We ran DFT (PBEsol) on CsCl-type RhMg in Pm-3m (remark: doubtful: the average over energy may be far from the value at the Fermi level itself, and can even change the other way) and found that its density of electronic states g(E) within roughly 0.2 eV on either side of the Fermi level is 0.705 states/eV per atom. When LuCuSi in P63mc is calculated with r²SCAN+SOC, the density of electronic states g(E) within roughly 0.2 eV on either side of the Fermi level is 0.183 states/eV per atom. We ran DFT (PBEsol) on YHfSb in P4/nmm and found that its density of electronic states g(E) within roughly 0.2 eV on either side of the Fermi level is 0.812 states/eV per atom, its Hill-averaged shear modulus GH is 44.54 GPa, its modulus of elasticity (Hill average) is 115.3 GPa, its elastic stiffness c11 is 125.3 GPa, its elastic stiffness c12 is 85.44 GPa and its elastic stiffness c13 is 61.86 GPa. We ran WC on Zr2N in P42/mnm and found that its density of electronic states g(E) within roughly 0.2 eV on either side of the Fermi level is 0.506 states/eV per atom. When Mg3Y2Hf in P4/mmm is calculated with mBEEF, the density of electronic states g(E) within roughly 0.2 eV on either side of the Fermi level is 0.856 states/eV per atom. When RuCoNiAl3 in P4mm ((110) in-plane biaxial strain of +2%) is calculated with DFT (PBEsol), the density of electronic states g(E) within roughly 0.2 eV on either side of the Fermi level is 0.413 states/eV per atom, the E(ε) − E(0) is 11.62 meV/atom and the average in-plane stress (tensile positive) is 7.402 GPa. We ran DFT (r2SCAN) on TiAu4Al in Cmmm and found that its density of electronic states g(E) within roughly 0.2 eV on either side of the Fermi level is 0.252 states/eV per atom. When Zr2N2Te in P63/mmc is calculated with r²SCAN+rVV10, the density of electronic states g(E) within roughly 0.2 eV on either side of the Fermi level is 0.089 states/eV per atom. When AlB2-type YSi2 is calculated with DFT (r2SCAN), the density of electronic states g(E) within roughly 0.2 eV on either side of the Fermi level is 0.575 states/eV per atom and the average electron speed at the Fermi level is 7.239 10⁵ m/s. We ran hybrid DFT (HSE06) on SrPd2GaP in I4mm and found that its density of electronic states g(E) within roughly 0.2 eV on either side of the Fermi level is 0.330 states/eV per atom, its Hill-averaged shear modulus GH is 30.43 GPa, its modulus of elasticity (Hill average) is 81.95 GPa, its elastic stiffness c11 is 149.0 GPa, its elastic stiffness c12 is 27.18 GPa and its elastic stiffness c13 is 82.89 GPa. We ran rVV10 on TaTiNb4Si4 in P4/m and found that its density of electronic states g(E) within roughly 0.2 eV on either side of the Fermi level is 0.555 states/eV per atom. We ran PBEsol+SOC on RuNi4 in R-3m and found that its density of electronic states g(E) within roughly 0.2 eV on either side of the Fermi level is 1.748 states/eV per atom, its max. atomic spin moment ms is 0.598 μ_B and its largest absolute orbital contribution to an atom's magnetic moment is 0.049 μ_B. When CuRh2 in P-3m1 (on the lattice of IrRh2) is calculated with DFT (r2SCAN), the density of electronic states g(E) within roughly 0.2 eV on either side of the Fermi level is 1.229 states/eV per atom, the average electron speed at the Fermi level is 3.660 10⁵ m/s, the free-carrier plasma energy averaged over all directions is 6.709 eV, the basal-plane Drude plasma energy ħω_p is 7.091 eV, the intraband plasma energy for polarisation parallel to the c axis is 5.870 eV and the ρ0λ averaged over transport directions is 6.080 10⁻¹⁶ Ω m². We ran LDA (VWN) on Ti2CuAg3 in P-6m2 ((11-20) in-plane biaxial strain of +0.75%) and found that its density of electronic states g(E) within roughly 0.2 eV on either side of the Fermi level is 0.785 states/eV per atom. When MgYIr2Ge2 in P-3m1 is calculated with LDA+SOC, the density of electronic states g(E) within roughly 0.2 eV on either side of the Fermi level is 0.444 states/eV per atom. We ran mBEEF on Au3Zn2 in I4/mmm and found that its density of electronic states g(E) within roughly 0.2 eV on either side of the Fermi level is 0.242 states/eV per atom. We ran N12-SX on La2InGe in Fm-3m and found that its density of electronic states g(E) within roughly 0.2 eV on either side of the Fermi level is 0.561 states/eV per atom and its average electron speed at the Fermi level is 5.934 10⁵ m/s. When Ti5Cr in P-1 is calculated with DFT (r2SCAN), the density of electronic states g(E) within roughly 0.2 eV on either side of the Fermi level is 1.109 states/eV per atom. When TaHfInC in P-6m2 (with the lattice vectors of TaNbInC) is calculated with MS0, the density of electronic states g(E) within roughly 0.2 eV on either side of the Fermi level is 0.283 states/eV per atom. We ran DFT (PBEsol) on Fe5Sn in Cmmm and found that its density of electronic states g(E) within roughly 0.2 eV on either side of the Fermi level is 0.989 states/eV per atom, its spin polarization P close to the Fermi level is -31.86 %, its Hill-averaged shear modulus GH is 62.26 GPa, its modulus of elasticity (Hill average) is 165.1 GPa, its max. atomic spin moment ms is 2.493 μ_B and its ν (Hill average) is 0.326. When Nb5Hf in C2/m is calculated with DFT (PBEsol), the density of electronic states g(E) within roughly 0.2 eV on either side of the Fermi level is 1.544 states/eV per atom. When Zr2GaN in R-3m is calculated with DFT (r2SCAN), the density of electronic states g(E) within roughly 0.2 eV on either side of the Fermi level is 0.377 states/eV per atom and the average electron speed at the Fermi level is 4.812 10⁵ m/s. When KAgSbCl6 in C2 (with the lattice vectors of KAgBiCl6) is calculated with DFT (PBEsol) (remark: doubtful: the average over energy may be far from the value at the Fermi level itself, and can even change the other way), the density of electronic states g(E) within roughly 0.2 eV on either side of the Fermi level is 0.703 states/eV per atom. When ordered Hf0.75Ti0.25C in Pmmm is calculated with hybrid DFT (HSE06), the density of electronic states g(E) within roughly 0.2 eV on either side of the Fermi level is 0.085 states/eV per atom.